{"compound": "Sc4Zr2Al2ON", "space_group": "I4/mmm", "method": "r2SCAN", "compression modulus [GPa]": 124}
{"compound": "Fe-Mn-Co-Al compound Fe2Mn5CoAl4", "space_group": "I4mm", "method": "PBEsol", "remark": "doubtful", "compression modulus [GPa]": 160}
{"compound": "RbSrBiBr6 (rubidium strontium bismuth bromide)", "space_group": "P312", "method": "PBEsol", "compression modulus [GPa]": 10}
{"compound": "ZrCuAl2", "space_group": "P4/mmm", "method": "PBEsol", "compression modulus [GPa]": 120}